Compound, System, Theory, Remark, Shortest bond length Ti-O [Å], Longest bond length Ti-O [Å], Bond length Ti-F (to the adsorbate) [Å]
"hydroxylated anatase TiO2(001), with 4.7 terminal OH per nm²", "surface Ti atom (bonded to 5 O, and to F of the adsorbate; 1.6 Å below the adsorbate-free surface's top heavy atom) beside intact adsorbed XeF2, coverage 0.78 per nm²", r2SCAN+rVV10, "the real surface's full reconstruction is left out; at best metastable, as a reacted form is lower", 1.82, 1.94, 2.48